{"compound": "Sr5O2(AsO3)(AsO4)", "space_group": "P21", "method": "DFT-HSE06", "computed bandgap energy [eV]": 4.20}
{"compound": "Ag₃HgRu₄O₁₂", "space_group": "R3m, #160", "method": "DFT-r2SCAN", "computed bandgap energy [eV]": 0.00}
{"compound": "AuScO₂", "space_group": "P6₃/mmc, #194", "method": "an optimally tuned hybrid (PBE-based)", "tuned short-range exact-exchange admixture [%]": 31.8, "⟨r²⟩ − ⟨r⟩² of the Wannier function used for tuning [Å²]": 1.33}
{"compound": "LiMgScNb₆O₁₁", "space_group": "P2₁/m, #11", "system": "(100) face", "method": "DFT-r2SCAN", "ionisation energy [eV]": 4.19}
{"compound": "normal spinel magnesium aluminum oxide", "method": "DD-r2SCANH", "computed bandgap energy [eV]": 9.29}
{"compound": "fluorite cadmium(II) fluoride", "space_group": "Fm-3m, #225", "method": "DFT-r2SCAN", "ρ_calc [g/cm3]": 6.39, "energy relative to competing phases [meV atom⁻¹]": -860, "E_coh [eV/atom]": 3.44, "experimental value": "density 6.33 g/cm³ (298 K), cohesive energy 3.32 eV per atom (heats of formation)"}
{"compound": "cesium stannate", "space_group": "Cmcm, #63", "method": "DFT-r2SCAN", "mean atomic volume [Å³/atom]": 21.4}
{"compound": "La₂PtSe₂", "space_group": "Pnma, #62", "method": "DFT-HSE06", "computed min. direct gap [eV]": 1.34, "computed E_g (with SOC) [eV]": 0.82}
{"compound": "Co₅Si₃", "space_group": "P6₃/mcm, #193", "method": "DFT-r2SCAN", "maximum magnetic moment on an individual atom [Bohr magnetons]": 1.06, "spontaneous magnetization [T]": 0.63, "magnitude of the spin polarisation of the Fermi-level density of states [%]": 52, "energy of the lowest non-ferromagnetic order relative to the ferromagnetic state [meV per magnetic atom]": 31}
{"compound": "Ti₃Al₅", "space_group": "C2/m, #12", "system": "(001) face", "method": "DFT-r2SCAN", "surface formation energy [J/m^2]": 1.46}
{"compound": "Mg₆Cd₄Ti₈O₉", "space_group": "P-3m1, #164", "system": "(0001) face", "method": "DFT-r2SCAN", "remark": "on (0001), next to Cd", "E_a(H₂(g) dissociative adsorption, r2SCAN) [eV]": 1.87, "TS energy for H₂ bond scission calculated with the r2SCAN meta-GGA [eV]": 1.87, "energy of dissociatively adsorbed H₂ with adjacent fragments, using the r²SCAN functional [eV]": 1.32}
{"compound": "CuGaCl₄", "space_group": "P-42c, #112", "method": "r2SCAN+rVV10", "bulk modulus [GPa]": 19}
{"compound": "Cr₃Ta₉S₁₆", "space_group": "P-3m1, #164", "system": "(0001) face", "method": "DFT-r2SCAN", "remark": "on (0001), with the saddle 0.17 eV below the gas", "E_a(CH₄(g) dissociative adsorption, r2SCAN) [eV]": 0.00}
{"compound": "Ni₂₃Ge₆Se₄", "space_group": "C222, #21", "method": "r2SCAN+rVV10", "net magnetization [μ_B/atom]": 0.00}
{"compound": "BaB2O4", "space_group": "Aea2", "system": "(010) surface", "method": "r2SCAN+rVV10", "surface formation energy [J/m^2]": 0.39}
{"compound": "Sr9Lu2Bi2Se9", "space_group": "C2/m", "method": "DFT-HSE06", "computed min. direct gap [eV]": 1.72, "computed E_g (with SOC) [eV]": 1.19}
{"compound": "Sc2Ta2Ni2Pt3", "space_group": "I4/mmm", "method": "DFT-r2SCAN", "ρ_calc [g/cm3]": 13.27, "energy relative to competing phases [meV atom⁻¹]": 84, "E_coh [eV/atom]": 6.36, "total DOS at the Fermi energy [per eV per atom]": 0.65}
{"compound": "Hg13In4As12Se36", "space_group": "C2", "method": "r2SCAN+rVV10", "ρ_calc [g/cm3]": 5.80, "energy relative to competing phases [meV atom⁻¹]": 44, "E_coh [eV/atom]": 2.58}
{"compound": "neodymium tantalate", "space_group": "Pbca, #61", "method": "DFT-r2SCAN", "ρ_calc [g/cm3]": 7.28, "energy relative to competing phases [meV atom⁻¹]": 82}
{"compound": "Ag₁₅CuNbP₁₅N₃₂", "space_group": "I-4, #82", "method": "r2SCANh", "computed bandgap energy [eV]": 2.71}
{"compound": "Sr3Ca2As3", "space_group": "P63/mcm", "system": "(0001) surface", "method": "r2SCAN+rVV10", "work function [eV]": 1.98}
{"compound": "KLaCo₄Ge₂As₂", "space_group": "P4/mmm, #123", "method": "DFT-r2SCAN", "weighted surface energy γ̄ (Wulff shape) [J/m^2]": 0.69, "fractional area of the dominant set of symmetry-equivalent faces on the Wulff polyhedron [%]": 43, "flatness of the equilibrium crystal habit": 2.67, "elongation of the Wulff shape": 1, "sphericity Ψ of the equilibrium particle shape": 0.81, "nanoparticle formation energy (size 5 nm) [eV/atom]": -0.312}
{"compound": "MgZn₂In₄Al₃SnSbN₁₂", "space_group": "P1, #1", "method": "r2SCAN+rVV10", "formation energy [eV/atom]": -0.55}
{"compound": "magnesium orthogermanate", "space_group": "Fd-3m, #227", "method": "DFT-HSE06", "net magnetization [μ_B/atom]": 0.00}